WC gives the calcium palladium silver silicide CaPdAgSi₂ (I-4m2) a volume of 17.9 Å³/atom.
r2SCAN gives BaAs₂O₆ (C2/c) (+1.5% axial strain in the [001] direction) a volume of 14.3 Å³/atom.